First-principles data

Compound & Symmetry & System & Method & Result \\
\hline
Bi$_{15}$F$_{32}$O$_8$Tl & P1, triclinic & - & r2SCAN+rVV10 & bulk modulus B 57 GPa \\
N$_{12}$Nb$_2$Re$_5$W & Amm2, orthorhombic & - & PBEsol & magnetization M 0.00 μ_B/atom \\
LiMn$_2$Si & F$\bar{4}$3m, cubic & - & r²SCAN & maximum local moment m$_{max}$ 3.69 Bohr magnetons; magnetization 0.23 T; absolute DOS spin polarization at E$_F$ 100 % \\
CsCuMo$_3$O$_{10}$ & Pnma, orthorhombic & - & r2SCAN+U & bulk modulus B 52 GPa \\
CaMn(CO3)2 & R-3 & - & r2SCAN+U & E$_f$ -2.19 eV per atom \\
C$_4$Sc$_3$Ta & Pm$\bar{3}$m, cubic & dilute O solute & r²SCAN & enthalpy of solution of O substituting for C -8.22 eV; E$_{sol}$(O_C) at the solubility limit -1.73 eV; O_C defect relaxation volume ΔV$_{rel}$ -3.1 Å³ \\
Cu$_3$Li$_3$Ni$_6$Si$_4$ & F$\bar{4}$3m, cubic & - & r²SCAN & Wulff-averaged surface energy 1.47 J/m2; flatness of the equilibrium crystal shape 1; degree of elongation of the equilibrium particle shape 1; ECS sphericity 0.95; formation energy of a 5-nanometer particle -0.249 eV per atom \\
Al1 Li1 Se2 Si1 Te2 & No. 5 & start: r²SCAN & G₀W₀@r2SCAN & minimum direct gap from r²SCAN-based G₀W₀ 3.43 eV; E$_g$,dir − E$_g$ (G0W0 on r2SCAN) 0.05 eV \\
La$_2$Ni$_2$SbSn$_3$ & Pmma, orthorhombic & - & r²SCAN & atomic volume 23.6 Å³ per atom \\
Nd$_2$SSe$_2$ & Pnma, orthorhombic & - & r2SCAN+rVV10 & atomic volume 25.5 Å³ per atom \\
AgAu$_2$Ga$_3$O$_{15}$Sc$_6$ & Cm, monoclinic & - & the study of doping limits (r2SCAN, against HSE06's band edges) & p-type doping limit relative to the valence band maximum -0.85 eV; n-type doping limit below the CBM 1.84 eV \\
CuLi & P4/nmm, tetragonal & - & r2SCAN+rVV10 & magnetization M 0.00 μ_B/atom \\